Computed values

1. Y3Bi2Te (P-3m1, trigonal): r2SCAN minimum over directions of the r2SCAN phonon-limited resistivity ρ at room temperature 27.69 uOhm cm, ratio of the largest to the smallest principal resistivity calculated with r2SCAN 1.14, ρph(77 K) from Ziman's formula with r2SCAN 5.47 uOhm cm, temperature coefficient of the phonon-limited resistivity at room temperature in r2SCAN 0.349 % per K, τ_Drude (300 K, r2SCAN) 12.8 fs, r2SCAN plasma frequency 3.63 eV
2. V2SiC (P6_3/mmc, hexagonal), (10-10) surface: r2SCAN surface energy γ 2.05 J m⁻²
3. AgPS (Pnma, orthorhombic): HSE06 calculated minimum direct energy gap 1.05 eV
4. CoGa2S4 (I-4, tetragonal): r2SCAN+rVV10 largest atom-resolved magnetic moment 2.33 μB, μ0M 0.00 T, magnetic energy difference ΔE = E_other − EFM (lowest-energy other order) -10 meV per magnetic atom
5. HgCd2 (I4/mmm): r2SCAN theoretical density 10.32 g/cm³, E_hull (compound itself excluded from the hull) -2 meV atom⁻¹, cohesive energy (E_coh) 0.87 eV/atom, electronic density of states at the Fermi level N(EF) 0.28 per eV per atom
6. Pt5Ag7 (Pm): r2SCAN principal plasma energy ratio ħω_p,mid/ħω_p,max 0.76, total solar absorptance of a smooth, flat surface 32 %, daylight transmittance at a film thickness of 10 nm 28 %, quasi-static Q_LSPR (−ε1/ε2) at 633 nm 0.64, spectral reflectance at 633 nm 66 %, difference in %R between polarizations (λ = 633 nm) 5 points
7. Na2SO3 (P-3, trigonal): HSE06 enthalpy of formation -1.71 eV/atom [measured: formation enthalpy = -1090 kJ/mol (trigonal, 298 K)]
8. Sr3Ag2 (R-3, rhombohedral): G₀W₀@r2SCAN G0W0 electron lifetime at 2 eV 3.1 fs, mean free path for inelastic scattering of 2 eV electrons at the G0W0 level 0.6 nm, mean free path for inelastic scattering of 5 eV electrons at the G0W0 level 0.219 nm, G0W0 hole lifetime at 2 eV 3.2 fs, hole IMFP at 2 eV (G0W0) 0.9 nm
9. Rb2HfO3 (Pnma, orthorhombic), temperature: 300: r2SCAN lattice contribution to the c-axis thermal conductivity at room temperature from Boltzmann transport theory at the r2SCAN level 0.75 W m⁻¹ K⁻¹
10. La5RhIn2 (Pbam, orthorhombic): r2SCAN+rVV10 net spin moment 0.00 μB/atom
11. Ca2TiWO6 (P2_1/c, monoclinic): r2SCAN+U+rVV10, with HSE06's ε∞ highest optical phonon frequency for q → 0 including the nonanalytic term 763 cm⁻¹, combined spectral width of the hyperbolic regions 193 cm⁻¹
12. ScSbTe3 (R3m, rhombohedral): r2SCAN with independent particles and HSE06's gap spread of the absorption onset energy E_onset between polarisations 0.11 eV, independent-particle electronic dielectric constant 20.49, maximum theoretical power conversion efficiency (PCE) of a solar absorber layer 500 nm thick 8.8 %, α at λ = 589 nm 42.61 per μm